Computed values

* Ca3SnBr8 in R-3m: r²SCAN+rVV10 ⟨V_Bader⟩(Ca) 13.8 Å^3, ⟨V_Bader⟩(Sn) 23.3 Å^3, ⟨V_Bader⟩(Br) 40.3 Å^3